compound, case, method, remark, d_min(Cd–OH) [angstrom], longest Cd–OH bond length [angstrom]
[Cd(OH)₄]²⁻(aq), "tetrahedral, singlet", B3LYP-D4/C-PCM with no outer waters, a structure keeps a stray imaginary mode, 2.213, 2.221